Simulation summary

With MS0, we obtain for ScHfZnIn (space group P4mm, #99) a cell volume per atom of 19.7 Å³ per atom.